[DD-RSH-CAM] luzonite-type AlGa3As4, interstitial B (B(i)), atomically ordered alloy (remark: the guest may have taken a host atom's site): r_min(B–As), charge state q = +3 = 2.12 Å
[HSE06 on r²SCAN geometries] amorphous In-Ga oxide (In:Ga = 1:2), In atom (bonded to 6 O; 2.98 Å from the defect) at interstitial H (charge +1; as a hydroxyl; nearest metals Ga at 2.3 Å, In at 2.6 Å, In at 2.6 Å, Ga at 2.7 Å and Ga at 2.7 Å) (remark: such values missed their lab check, which had only other elements; a learned potential made the glass): ¹¹⁵In quadrupole coupling C_Q (eQV_zz/h) = -341 MHz
[ωB97M-V/SMD//B3LYP-D4] breaking of the Si-N bond in a cluster model of SiBN, SiF3-NHBH2, on reaction with HF2⁻ in the aqueous phase, with 3 extra explicit water molecules and 1 M etchant, via an associative route (remark: this method missed its lab check; ωB97M-V's Si-N barriers are far below those from measured etch rates): in vacuo electronic energy contribution to the free energy of activation at 25 °C = 99.8 kJ/mol, continuum solvation term of the activation Gibbs energy ΔG‡ at 25 °C = -48.7 kJ/mol, ZPE contribution to ΔG‡ at 25 °C = 0.4 kJ/mol, thermal correction to ΔH‡ at 25 °C (ZPE not included) = 1.8 kJ/mol, activation entropy term −TΔS‡ at 25 °C = -3.8 kJ/mol
[rev-vdW-DF2] bare (110)-oriented tantalum surface, ordered monolayer of the thiol C11H22S (R-SH → RS* + ½ H2, R = undec-10-enyl), surface density 5.21 molecules per nm², 2 in each cell (remark: this kind of calculation missed its lab check; such changes were mostly too negative): change in work function after coating (Δφ) = -2.22 eV
[r²SCAN ΔSCF] amorphous In-Ga-Zn oxide (In:Ga:Zn = 5:1:6), O atom (neighbours Zn at 1.90 Å (which has 4 O), In at 2.13 Å (6 O), In at 2.17 Å (6 O), In at 2.40 Å (6 O)), defect-free, quenched sample 7 (remark: not checked against measurements; a learned potential made the glass): XPS chemical shift ΔE_b of the O 1s level relative to its mean in the defect-free film = -0.18 eV
[transition-state theory on PBEsol] individual Au adatom on Pt(111) at +3% (tensile) in-plane biaxial strain (remark: not checked against measurements): hopping rate per path in the easiest direction at 25 °C = 5.6e+07 s⁻¹, hopping rate per path in the easiest direction at 100 °C = 4.5e+08 s⁻¹, hopping rate per path in the easiest direction at 250 °C = 4.7e+09 s⁻¹, hopping rate per path in the easiest direction at 400 °C = 1.8e+10 s⁻¹
[a mean-field microkinetic model on RPBE//rev-vdW-DF2 (worse than guessing on published processes)] thermal ALD of Ni2Al3 on Al-terminated Ni2Al3(10-11) from Ni(acac)2, then AlI3, then H2, doses: 10 Pa for 2 s then 100 Pa for 10 s then 100 Pa for 10 s, with 5 s purges, acac: acetylacetonate (remark: this model missed its lab check; the precursor already loosens a ligand as it lands; the model has no sink for the precursor's carbon, so any that stays limits growth; saturation is unsure, as dense layers rebuild the surface; no growth of Ni2Al3, with solid C favoured; that may be false, as this functional puts deposition too far uphill; not yet steady): net Al GPC at 400 °C = -0.0088 atoms/nm², net Ni GPC at 400 °C = -0.0054 atoms/nm²
[HISS] interstitial N near the interface of amorphous SiO2 on amorphous InGaZnO4, 1.8 Å into the amorphous InGaZnO4 from interface 2, bonded to 1 Ga + 2 O at charge +3, bonded to 1 In + 1 O + 1 Si + 1 Zn at charge -1, Fermi level at the VBM of amorphous InGaZnO4, against N2 molecules (remark: one site in one model; not converged with the cell's size; not checked against measurements): ΔE_f, charge state +3 = -2.89 eV, ΔE_f, charge state +2 = -1.41 eV